AlH(N(CH$_3$)$_3$)* → Al(N(CH$_3$)$_3$)* + H* on Mo(110) | RPBE//rev-vdW-DF2 | activation barrier from the adsorbed reactant 0.05 eV
reaction Ru(chd)* → Ru* + chd* on Ru(10-15), chd: 1,3-cyclohexadiene | rev-vdW-DF2 (remark: this method missed its lab check) | activation barrier from the adsorbed reactant 0.58 eV